{"formula": "Zr6AuZn intermetallic", "sg": "Pm-3", "xc": "PET-OMat-S (machine-learned potential)", "G_VRH [GPa]": 51.90, "VRH-averaged elastic modulus E [GPa]": 133.4, "elastic constant C11 [GPa]": 215.6, "elastic constant C12 [GPa]": 47.26, "elastic constant C44 [GPa]": 37.16, "Poisson's ratio (Voigt–Reuss–Hill average)": 0.285}
{"formula": "WTaSi4C6", "sg": "P3m1", "xc": "SevenNet-0 (machine-learned potential)", "G_VRH [GPa]": 80.60, "VRH-averaged elastic modulus E [GPa]": 214.2, "elastic constant C11 [GPa]": 311.2, "elastic constant C12 [GPa]": 133.3, "elastic constant C13 [GPa]": 153.4, "elastic constant C33 [GPa]": 392.7}
{"formula": "NbPt2Ni", "sg": "I4/mmm", "case": "on the lattice of HfPt2Ni", "xc": "PET-OMat-S (machine-learned potential)", "G_VRH [GPa]": 81.97, "VRH-averaged elastic modulus E [GPa]": 215.8, "elastic constant C11 [GPa]": 256.5, "elastic constant C12 [GPa]": 154.4, "elastic constant C13 [GPa]": 162.3, "elastic constant C33 [GPa]": 294.0}
{"formula": "BeCdSi2As4", "sg": "I-4", "xc": "MACE-MPA-0 (machine-learned potential)", "G_VRH [GPa]": 30.17, "VRH-averaged elastic modulus E [GPa]": 79.20, "elastic constant C11 [GPa]": 101.9, "elastic constant C12 [GPa]": 56.34, "elastic constant C13 [GPa]": 55.74, "elastic constant C33 [GPa]": 95.11}